HSEsol gives tetragonal Al₂GeTe (I4̄2d) a cell volume per atom of 26.2 Å³ per atom.

r²SCAN predicts that rhombohedral AuAgPd₂ (101̄7) (R3m) has a surface energy γ of 1.28 J m⁻².

the study of a defect (r2SCAN, against HSE06's band edges) predicts that gold incorporated on the copper sublattice (Au_Cu) in triclinic CuAg₂PO₄ (P1) has an E_f(defect) at E_F = (E_V + E_C)/2 for the most favorable chemical potentials of 0.90 eV.

HSE06 predicts that cubic IrPS (P2₁3) has a calculated VBM–CBM gap of 2.71 eV.

r²SCAN gives an interstitial carbon atom (Cᵢ) in tetragonal HgPd₁₂Hf₃ (P4/mmm) a binding energy of an extra carbon atom to the host lattice of -2.03 eV, a volume change on inserting one C atom of 7.8 Å3 and a change in the cell's net magnetic moment due to a single carbon interstitial of 0.00 Bohr magnetons.

HSE06, as a correction to r2SCAN+rVV10 predicts that the (21-34) surface of La3ScO6 (R-3) has an ionization energy (HSE06) of 5.39 eV and a HSE06 electron affinity of the most stable surface of -0.29 eV.

r²SCAN predicts that monoclinic GdSO₄F (P2₁/c) (remark: the magnetic order is undecided) has a magnetization M of 0.00 μB/atom.

PBE0 predicts that triclinic W₁₂Al₇NiO₄₈ (P1) has a calculated lowest direct bandgap of 2.87 eV, a crystallographic density D_x of 5.03 g/cc and a formation energy with respect to competing phases of 24 meV per atom.